Computed values

Within DFT (r2SCAN), Cd2BiSbO6 (R-3) (with the lattice vectors of Zn2BiSbO6) is found to have a static dielectric constant of 24.
Within DFT (r2SCAN), ZnCdSn3O8 (Cm) (under uniaxial strain of +1.5% in the [010] direction, other dimensions fixed) is found to have a static dielectric constant of 11.
La2S2Se (Immm) was studied in DFT (PBEsol), where its static dielectric constant equals 14.
La2Ga2Te3Se (Pm) was studied in DFT (PBEsol) (remark: doubtful), where its static dielectric constant equals 29.
Within DFT (r2SCAN), In3AlP4 (I-42m) is found to have a static dielectric constant of 12.
Within r2SCAN+D4, Ba2HgO2Br2 (C2/m) (ε_[001] = +2.4%, uniaxial) is found to have a static dielectric constant of 10.
Ca2Sn3O8 (C2/m) (-2% uniaxial strain along [010]) was studied in DFT (r2SCAN), where its static dielectric constant equals 9.
vacancy-ordered double perovskite Rb2TiBr6 was studied in DFT (PBEsol), where its static dielectric constant equals 10.
Within DFT (r2SCAN), FrRb2Ag3As2 (R-3m) (with the lattice vectors of FrRb2Ag3P2) is found to have a static dielectric constant of 10.
Within DFT (PBEsol), KY2NbO6 (C2/m) is found to have a static dielectric constant of 15.
LiN3 (C2/m) was studied in DFT (PBEsol), where its static dielectric constant equals 9.
delafossite LaCuO2 (R-3m) was studied in DFT (r2SCAN), where its static dielectric constant equals 12.
Within DFT (PBEsol), B5N4P (I-4) is found to have a static dielectric constant of 8.
Within LDA+U, Co2P2SeS (P21) is found to have a static dielectric constant of 23.
Al6As5Sb (Pmm2) was studied in DFT (PBEsol) (remark: doubtful), where its static dielectric constant equals 12.
CdIn2SnO6 (R3) (under uniaxial strain of +3% in the [1-100] direction, other dimensions fixed) was studied in DFT (r2SCAN), where its static dielectric constant equals 13.